* CsRb2Na3Sb2 in R-3m: MACE-MPA-0 (machine-learned potential) K0 12 GPa
* Hf3TiCN3 in Pmmm: DFT (r2SCAN) formation enthalpy -1.8 eV atom⁻¹
* Al4N3P in Cm, #8: AM05 reciprocal of the direction-averaged inverse hole effective mass 0.387 m0
* KTlTeSe4 in Cm, +2.4% biaxial strain in the (001) plane: r2SCAN+SOC computed min. direct gap 1.105 eV
* Y3Ag2AuCu3In3 in Imm2, #44: HSE12s electronic density of states near the Fermi level (within about 0.4 eV) 0.291 states/eV per atom, ΔH_mix relative to YAgCuIn (F-43m) and YAuCuIn (F-43m) -0.215 meV per atom
* SrAu2Al intermetallic in R-3m, #166: optB88-vdW electronic density of states near the Fermi level (within about 0.2 eV) 0.488 states/eV per atom, Fermi-surface average of vF 7.342 10⁵ m/s
* Hf2NbRh6Zn3 in Immm, -2.25% uniaxial strain along [010]: MACE-MPA-0 (machine-learned potential) energy relative to the unstrained structure 1.122 meV per atom, uniaxial stress (tension positive) -1.250 GPa
* ilmenite-type magnesium metagermanate in R-3, #148: DFT-PBEsol VRH shear modulus G 99.78 GPa, isotropic Young's modulus in the Voigt–Reuss–Hill (VRH) scheme 252.2 GPa, C11 357.0 GPa, C12 138.1 GPa, C13 84.36 GPa, C33 291.7 GPa
* Ca2SrWO6 in C2/m: hybrid DFT (HSE06) computed min. direct gap 4.457 eV, VRH shear modulus G 45.67 GPa, isotropic Young's modulus in the Voigt–Reuss–Hill (VRH) scheme 120.8 GPa, Poisson's ratio (Hill) 0.323, polycrystalline longitudinal elastic wave velocity vl 5.741 km s⁻¹, vt (polycrystal) 2.936 km s⁻¹
* Al4Sb3As in R-3m, #166: PET-MAD-S 1.6 (machine-learned potential) average volume per atom 22 Å³/atom
* half-Heusler ZrCoAs, -1.2% biaxial strain in the (001) plane: r2SCAN-L energy relative to the unstrained structure 5.080 meV per atom, half-trace of the in-plane stress tensor (compression negative) -3.860 GPa
* Lu4Ti2MgZnN2 in I4/mmm, on the lattice of Sc4Ti2MgZnN2: DFT-PBEsol (remark: without LO-TO splitting) ω_max(Γ) 615 cm⁻¹